transition-state theory on r²SCAN+rVV10 (no better than guessing on published processes) run on bare platinum(111) versus amorphous HfO2, OH coverage 6.7 nm⁻², initial uptake of tetrakis(dimethylamido)hafnium after the inhibitor (dimethylamino)trimethylsilane (100 Pa; a full layer wherever it stays), 10 Pa precursor partial pressure (remark: this method missed its lab check on sticking probabilities; first steps on ideal surfaces, not a film's selectivity; one patch of a glass that a learned potential made; the limits are for a further step that takes 1 s or no time; this approach missed its lab check on selectivity; uptake on HfO2 is rough; uptake on Pt(111) is rough) finished: log10 uptake-rate ratio, Pt(111) over HfO2, at 150 °C (lower bound) = -2.7, log10 uptake-rate ratio, Pt(111) over HfO2, at 250 °C (lower bound) = -1.9, maximum log10 ratio of uptake rates, Pt(111) over HfO2, at 150 °C (upper bound) = 10.2, maximum log10 ratio of uptake rates, Pt(111) over HfO2, at 250 °C (upper bound) = 8.7